CaAu2Al4 (Pnma, No. 62) | r²SCAN | formation energy per atom -0.55 eV/atom
YNiRuGa2 (I-4m2) | r²SCAN | formation energy per atom -0.55 eV/atom